Calculated properties

the reaction Rh(EtCp)(CO)2* → Rh(cyclo[C(CHCH3)CHCHCHCH])(CO)2* + H* on Rh(111) precovered with 5.7 NH per nm², 1.57 nm² cell by RPBE//rev-vdW-DF2 => intrinsic activation energy of the surface step, from the adsorbed reactant 1.18 eV, ETS relative to the gas-phase reactant 1.03 eV, change in apparent activation energy relative to the clean surface, both measured from the gas phase 1.55 eV
the reaction SiH3N(CH3)2* → N(CH3)2* + SiH3* on Si-terminated Mo3Si(110) precovered with 7.4 Br per nm², 1.35 nm² cell by optB88-vdW//rev-vdW-DF2 (remark: the same calculation in rev-vdW-DF2 missed its lab check on clean surfaces' barriers) => intrinsic activation energy of the surface step, from the adsorbed reactant 3.63 eV, ETS relative to the gas-phase reactant 3.07 eV
the reaction C2H6* → 2 CH3* on Mo/Si-terminated tetragonal MoSi2(110) by RPBE//rev-vdW-DF2 (remark: the reactant is unbound in this method, so this means little) => intrinsic activation energy of the surface step, from the adsorbed reactant 2.87 eV
reaction SiH2Cl2* → SiHCl2* + H* on Si-terminated PtSi(011) (axes b < a < c) precovered with 4.4 PF3 per nm², 1.58 nm² cell by RPBE//rev-vdW-DF2 (remark: the layer has a lower arrangement that the search missed; the barrier may be too high, as the path starts above the reactants' lowest state; the layer rearranges into a higher form than its reference, and a lower one may exist; the search may have missed a lower arrangement of the layer) => intrinsic activation energy of the surface step, from the adsorbed reactant 1.96 eV, ETS relative to the gas-phase reactant 2.06 eV, change in apparent activation energy relative to the clean surface, both measured from the gas phase 1.50 eV
surface reaction (CH₃)₂NNH₂(ads) → N(CH₃)₂(ads) + NH₂(ads) on NH-covered Ir(111) (7.8 NH per nm²), 1.03 nm² cell by RPBE//rev-vdW-DF2 (remark: the layer has a lower arrangement that the search missed) => intrinsic activation energy of the surface step, from the adsorbed reactant 1.80 eV
SiICH₃(a) → CH₃(a) + SiI(a), Ti₅Si₃(0001), Si/Ti termination by optB88-vdW//rev-vdW-DF2 (remark: the same calculation in rev-vdW-DF2 missed its lab check; the program warned about an electronic state; the saddle has no imaginary mode on a rigid slab) => intrinsic activation energy of the surface step, from the adsorbed reactant 1.22 eV
the reaction Hf(NH)Cl4* → Hf(HCl)NCl3* on Hf/N-terminated HfN(100) by RPBE//rev-vdW-DF2 (remark: a lower path, on which other bonds change too, may exist; only an estimate, as no saddle converged) => intrinsic activation energy of the surface step, from the adsorbed reactant 3.13 eV
reaction Al(CH3CH(CH2)CH3)2(Cp)* → Al(CH3CH(CH2)CH3)(Cp)* + CH3CH(CH2)CH3* on Al/Cu-terminated θ-CuAl2(101) by RPBE//rev-vdW-DF2 (remark: the reactant is unbound in this method, so this means little) => intrinsic activation energy of the surface step, from the adsorbed reactant 0.56 eV
the reaction CH2OH* → CHOH* + H* on Al-terminated D023-ZrAl3(110) by RPBE//rev-vdW-DF2 => intrinsic activation energy of the surface step, from the adsorbed reactant 1.64 eV
dissociation step *Mo(PF₃)₆ → *Mo(PF₃)₅ + *PF₃ on O/Mo(110) with 6.8 O atoms per nm² already on the surface, 1.75 nm² cell by RPBE//rev-vdW-DF2 (remark: the reactant is unbound in this method, so this means little) => intrinsic activation energy of the surface step, from the adsorbed reactant 1.50 eV
*CH₃CH₂OH → *CH₂CH₂OH + *H on PF₃*-precovered Ru(0001), 2.9 PF₃* nm⁻², 1.02 nm² cell by RPBE//rev-vdW-DF2 => intrinsic activation energy of the surface step, from the adsorbed reactant 0.97 eV, reverse Ea relative to isolated adsorbed products 0.70 eV, change in apparent activation energy relative to the clean surface, both measured from the gas phase 0.10 eV
reaction Ni(EtCp)2* → Ni(cyclo[C(CHCH3)CHCHCHCH])(EtCp)* + H* on Ni/Si-terminated NiSi(010) (axes b < a < c) by rev-vdW-DF2 (remark: this method missed its lab check) => intrinsic activation energy of the surface step, from the adsorbed reactant 0.80 eV, ETS relative to the gas-phase reactant -1.59 eV
transfer of one hydrogen atom from Rh(CH₂CHCH₂)(CO)₂* to the surface, leaving Rh(CH₂CHCH)(CO)₂*, on RhAl(110) (Al/Rh-terminated, 2.0 preadsorbed CH₂CHCH₂/nm²), 1.01 nm² cell by RPBE//rev-vdW-DF2 => intrinsic activation energy of the surface step, from the adsorbed reactant 1.05 eV, ETS relative to the gas-phase reactant 0.34 eV, change in apparent activation energy relative to the clean surface, both measured from the gas phase 0.46 eV
reaction Ni(Me-amd)2* → Ni(CH3NC(CH3)NCH2)(Me-amd)* + H* on Al/Ni-terminated NiAl(110) precovered with 21.9 Ni per nm², 1.64 nm² cell, Me-amd: N,N'-dimethylacetamidinate by r2SCAN+rVV10//rev-vdW-DF2 (remark: the same calculation in rev-vdW-DF2 missed its lab check on clean surfaces' barriers; the surface itself rearranges; may include the slab's own magnetism; the program warned about an electronic state) => intrinsic activation energy of the surface step, from the adsorbed reactant 0.55 eV
the reaction AlHF* → AlF* + H* on Al-terminated Ni2Al3(10-11) by r2SCAN+rVV10//rev-vdW-DF2 (remark: the same calculation in rev-vdW-DF2 missed its lab check) => intrinsic activation energy of the surface step, from the adsorbed reactant 0.43 eV
reaction RuCp2* → Ru(cyclo[CCHCHCHCH])(Cp)* + H* on Al-terminated RuAl(100) precovered with 2.5 (Cp) per nm², 1.61 nm² cell by RPBE//rev-vdW-DF2 (remark: the saddle has no imaginary mode on a rigid slab; the barrier may be too low, as DFT didn't follow the whole path; DFT didn't follow the whole path; the reactant is unbound in this method, so this means little) => intrinsic activation energy of the surface step, from the adsorbed reactant 2.52 eV
reaction AlH(acac)* → AlH* + acac* on Al/Cu-terminated η2-CuAl(001) (axes b < c < a), acac: acetylacetonate by r2SCAN+rVV10//rev-vdW-DF2 (remark: the same calculation in rev-vdW-DF2 missed its lab check; a much lower path may exist; DFT didn't follow the whole path) => intrinsic activation energy of the surface step, from the adsorbed reactant 1.77 eV
the reaction Sc(Me-amd)3* → Sc(Me-amd)2* + Me-amd* on Al/Sc-terminated Al3Sc(111) precovered with 6.9 H per nm², 2.03 nm² cell, Me-amd: N,N'-dimethylacetamidinate by r2SCAN+rVV10//rev-vdW-DF2 (remark: the same calculation in rev-vdW-DF2 missed its lab check on clean surfaces' barriers; the layer rearranges into a higher form than its reference, and a lower one may exist; the search may have missed a lower arrangement of the layer) => intrinsic activation energy of the surface step, from the adsorbed reactant 0.33 eV, ETS relative to the gas-phase reactant -1.66 eV
splitting of surface-bound SiH₃CH₃ into surface-bound CH₃ and SiH₃ on the Si-terminated (210) face of HfSi (b shortest, a longest) by rev-vdW-DF2 (remark: this method missed its lab check) => intrinsic activation energy of the surface step, from the adsorbed reactant 1.12 eV, ETS relative to the gas-phase reactant -0.14 eV
SiHI₂–H bond-breaking step SiH₂I₂* → SiHI₂* + H* on Si-terminated NiSi₂(111) with 1.7 PF₃ nm⁻² preadsorbed, 1.15 nm² cell by rev-vdW-DF2 (remark: this method missed its lab check on clean surfaces' barriers; an adsorbed state may be short-lived) => intrinsic activation energy of the surface step, from the adsorbed reactant 0.59 eV, reverse Ea relative to isolated adsorbed products 1.62 eV
reaction SiHCl3* → SiHCl2* + Cl* on Si-terminated CoSi2(111) precovered with 2.7 Me-amd per nm², 1.49 nm² cell, Me-amd: N,N'-dimethylacetamidinate by rev-vdW-DF2 (remark: this method missed its lab check on clean surfaces' barriers; the layer has a lower arrangement that the search missed; the barrier may be too low, as DFT didn't follow the whole path) => intrinsic activation energy of the surface step, from the adsorbed reactant 0.80 eV, ETS relative to the gas-phase reactant 0.38 eV
the reaction SiOC(CH3)(CHC(CH3)(O))* → acac* + Si* on Pt(111), acac: acetylacetonate by RPBE//rev-vdW-DF2 => intrinsic activation energy of the surface step, from the adsorbed reactant 0.67 eV
reaction SiH₃CH₃* → SiH₂CH₃* + H* on Ni-terminated δ-Ni₂Si(100) (axes b < a < c) precovered with 2.9 CH₂CHCH₂ per nm², 1.05 nm² cell by optB88-vdW//rev-vdW-DF2 (remark: the same calculation in rev-vdW-DF2 missed its lab check on clean surfaces' barriers; the layer rearranges into a higher form than its reference, and a lower one may exist) => intrinsic activation energy of the surface step, from the adsorbed reactant 0.02 eV, reverse Ea relative to isolated adsorbed products 0.06 eV, ETS relative to the gas-phase reactant -1.21 eV, change in apparent activation energy relative to the clean surface, both measured from the gas phase 0.25 eV